Simulation summary

monoclinic MgCl2·2H2O in C2/m by r2SCAN+rVV10 shifted to the HSE06 gap → long-wavelength refractive index 1.60, ε∞ 2.57, index of refraction at 589 nm 1.62, birefringence in the long-wavelength limit 0.076, Δn(589 nm) 0.077, Abbe coefficient 60
monoclinic Ni-Rh-Sn compound NiRh2Sn4 in C2/m by r2SCAN → nickel 3d density of states at the Fermi energy per eV per nickel atom 0.42, rhodium 4d density of states at the Fermi energy per eV per rhodium atom 0.36, tin 5s density of states at the Fermi energy per eV per tin atom 0.052, tin 5p density of states at the Fermi energy per eV per tin atom 0.29
rhombohedral Ca-Ag-Sn compound Ca4Ag2Sn in R-3m by r2SCAN → width of the hyperbolic frequency range 0.00 eV, average interband ε₂ between 800 and 2500 nm 30
rhombohedral Sr-Pd-Ag compound Sr3Pd2Ag7 in R-3m by r2SCAN → average volume per atom 22 Å3/atom
Zn4B2O7 in C2 by r2SCAN → electron mass parallel to the b-axis 0.45 m_e, CB effective mass me* at 4° from the a* direction 0.50 m_e, me* at 4° from c 0.51 m_e
hexagonal Sc3CuAl3Si2 (scandium copper aluminum silicide) in P-62m by r2SCAN → 400–700 nm absorption cross section per volume of a sphere in water in the small-particle limit 13 μm²/μm³, 700–1350 nm absorption cross section per volume of a sphere in water in the small-particle limit 4.5 μm²/μm³
monoclinic Rb2Tl3InBr6 (rubidium thallium indium bromide) in C2/m by r2SCAN + SOC → r2SCAN Eg w/ SOC 2.42 eV
monoclinic Mo2P4O15 in P21 by r2SCAN+U → B/G 1.10, speed of sound (longitudinal) 5.29 km s⁻¹, shear sound velocity 3.39 km s⁻¹, average speed of sound 3.72 km s⁻¹, θ_Debye 462 K, glass limit of κ_lat 1.2 W/m·K
tetragonal Ba2Ca2Sb2O in I4/mmm by r2SCAN+rVV10 → Ca–O nearest-neighbor distance 2.44 Å, Ba–O nearest-neighbor distance 2.91 Å, Ca–Sb nearest-neighbor distance 3.31 Å
Y4MgCu3 in Pmmm by r2SCAN → imaginary part of the interband dielectric function at 0.5 eV 73, imaginary part of the interband dielectric function at 0.75 eV 48, imaginary part of the interband dielectric function at 1 eV 34, imaginary part of the interband dielectric function at 1.25 eV 17, imaginary part of the interband dielectric function at 1.5 eV 11, imaginary part of the interband dielectric function at 2 eV 10
HfAs8O18 in C2/c by r2SCAN → average volume per atom 14 Å3/atom
tetragonal Cs4TlPu3O12 (cesium thallium plutonium oxide) in I4/mmm by r2SCAN+U → theoretical direct band gap 1.44 eV, theoretical band gap with SOC 0.89 eV